Simulation summary

- matlockite (PbClF) in P4/nmm: PBEsol density 7.30 g/cm³; vs experimental value: density = 7.12 g/cm³ (matlockite, measured specific gravity)
- RbF2 in I4/mmm: r²SCAN calculated least direct gap 1.91 eV
- hexagonal NaY3SiS7 in P6_3, #173: r²SCAN net moment 0.00 μB/atom
- Li2ZrCl6 in P-31m: r²SCAN+rVV10 energy of formation -2.15 eV/atom
- Ni2RuAl2 in I4/mmm: r²SCAN largest atomic moment 0.42 μB, magnetisation 0.16 T, size of the spin polarisation at Fermi level 36 %, lead of parallel spins over the best other order 11.5 meV per magnetic atom
- rhombohedral GdCo12B6 in R-3m, #166: r²SCAN shear modulus 118.8 GPa, Young's modulus 301 GPa
- rhombohedral K2Pd3Te4 in R-3m, #166, gap: HSE06, wavelength: 589, thickness: 500: r²SCAN+rVV10 with independent particles and HSE06's gap, at long wavelengths long-wave refractive index by independent particles 3.05, long-wave birefringence by independent particles 0.453
- hexagonal Zr6OsBi2 in P-62m, #189: PBEsol logarithmic mean energy of the phonons that couple 8.2 meV, London penetration depth without defects 93 nm, coherence length without defects 30 nm, spread of the superconducting gap over the Fermi surface 48 %, product of λ and the phonons' mean square energy 141 meV²